At the r²SCAN level, a palladium atom occupying a hafnium lattice site (Pd_Hf) in m-HfO2 (net spin 1 μB at charge +1 and 0 μB at charge 0) (remark: one charge would lose its carrier to a band; the host also self-traps holes; such energies were too low in their lab check) shows a vertical valence-band-to-defect transition energy, initial charge +1 of 0.65 eV.